Simulation summary

Crystal, Space group, System, Method, Remark, Result, experiment
NbSi, "Pnma, #62", -, r2SCAN, -, heat of formation -0.6 eV per atom, -
Y3CoAl3, C2/m, -, r2SCAN, -, net magnetization 0.0 Bohr magnetons per atom, -
Sn7RuW8O32, C2, -, r2SCAN, -, average volume per atom 14 Å3/atom, -
TiPd2Be, "P4/mmm, #123", -, r2SCAN, -, bulk modulus B0 177 GPa, -
Pd4Cu5Si, P-1, neutral Cu vacancy, r2SCAN, -, M_tot(with vacancy) − M_tot(pristine) 0.00 Bohr magnetons, -
Cu2MgGeSe4, "I-42m, #121", -, HSE06, -, theoretical band gap 1.3 eV, -
kochkarite (PbBi4Te7), -, -, "the study of doping limits (r2SCAN+rVV10, against HSE06's band edges)", -, n-type Fermi-level pinning position below the conduction band edge 0.166 eV; E_pin(p-type) − E_VBM 0.19 eV, -
CuSiAsTe, "R3m, #160", -, r2SCAN+rVV10, -, G 19 GPa; elastic modulus (E) 53 GPa, -
Bi25FeO39, "P1, #1", -, r2SCAN+U, -, average volume per atom 17 Å3/atom, -
Ba7MgMn4Fe4O24, "Cm, #8", (001) surface, r2SCAN, -, surface energy per unit area 0.8 J/m^2, -
K2ZnTe2, "Ibam, #72", -, r2SCAN+rVV10, -, volumetric mass density 3.81 g cm⁻³; decomposition energy (negative if stable) -51 meV/atom; cohesive energy Ec 2.74 eV per atom, -
CrPt8, "I4/mmm, #139", -, r2SCAN, -, particle elongation (Gibbs–Wulff construction) 1.08; ECS flatness 1; area fraction of the dominant facet family in the Wulff shape 57.6 %; Wulff-shape surface energy Σγ_hkl A_hkl/ΣA_hkl 1.84 J/m^2; formation energy of a 5 nm nanoparticle 0.053 eV per atom; Wadell sphericity of the Wulff polyhedron 0.93, -
K3Er4Cu5Te10, Pmn21, -, r2SCAN+rVV10, 4f moments left out, net magnetization 0.0 Bohr magnetons per atom, -
Eu4H9, "I4/mmm, #139", -, r2SCAN, -, average volume per atom 13 Å3/atom, -
In4Sb2O9, "Pbam, #55", -, r2SCAN, -, G 37 GPa; elastic modulus (E) 96 GPa, -
monoclinic Nb6C5, "C2/m, #12", compare: mixture, RPBE, -, DFT-RPBE band gap energy Eg 0.00 eV, "Nb6C5 (phase not stated): band gap 0 eV (a metal, no gap)"
pyrochlore La2Zr2O7, -, (211) surface, "HSE06, as a correction to r2SCAN+rVV10", -, "HSE06 ionization potential 6.40 eV; E_vac − E_CBM (HSE06, most stable face) 0.80 eV", -
CaLu2Co9, R-3m, (11-26) surface, r2SCAN, -, work function Φ 3.5 eV, -
ordered Mg0.75Cd0.25Se, "P-43m, #215", -, r2SCAN, -, r2SCAN high-frequency relative permittivity 4.69, -
Rh4GeAs3, "Pm, #6", (011) surface, the study of adsorption in HSE06 (starting from r2SCAN's structures), on one of two sides that nearly tie, Ead of H using HSE06 -0.116 eV; adsorption energy E_ads of CO calculated with the HSE06 hybrid functional -1.18 eV; HSE06 adsorption energy difference E_ads(H) − E_ads(CO) 1.06 eV, -
Cd3Zn12MnSe16, I-43m, -, r2SCAN, -, theoretical band gap 1.5 eV, -
ordered Hf0.75Zr2.25O, "R32, #155", -, r2SCAN+rVV10, -, bulk modulus B0 148 GPa, -
Ba2Ag5Zn5, "Amm2, #38", -, r2SCAN+rVV10, -, G 21 GPa; elastic modulus (E) 57 GPa, -
Pr4Mg3Rh2, "P2/m, #10", -, r2SCAN, 4f levels left out, theoretical band gap 0.0 eV, -
Cu2ZnGeSeS3, "Cm, #8", -, HSE06, -, "theoretical smallest direct band-gap energy Eg,dir 1.39 eV; theoretical Eg^SOC 1.38 eV", -
InGaS3, "P61, #169", -, G0W0 from r2SCAN (with r2SCAN's spin-orbit coupling added), -, "theoretical Eg^dir (G0W0+SOC) 3.53 eV; theoretical Eg,dir − Eg (G0W0+SOC) 0.03 eV", -
AlSiCN, "P3m1, #156", (10-11) surface, PBEsol, may be polar, surface energy per unit area 3.1 J/m^2, -
CsGeI3, "R3m, #160", -, G0W0 from r2SCAN (with r2SCAN's spin-orbit coupling added), -, "theoretical Eg^dir (G0W0+SOC) 1.32 eV; theoretical Eg,dir − Eg (G0W0+SOC) 0.00 eV", -
Zr4N5, "C2/m, #12", nitrogen self-interstitial, r2SCAN, -, Eb of one added N atom -1.05 eV; ΔV on adding one N atom 4.4 Å3; net spin moment change of the simulation cell after inserting one nitrogen atom 0.00 Bohr magnetons, -
inverse Heusler Fe2CoSi, F-43m, "(110) surface, slab: large", RPBE, -, E_ads(O) from RPBE -0.372 eV, -
Cu2HgSiTe3S, "Cm, #8", -, r2SCAN+rVV10, -, "theoretical smallest direct band-gap energy Eg,dir 0.35 eV", -
ScTiN2, I41/amd, -, r2SCAN, -, volumetric mass density 4.86 g cm⁻³; decomposition energy (negative if stable) 26 meV/atom; cohesive energy Ec 6.61 eV per atom; density of states at the Fermi energy 0.33 per eV per atom, -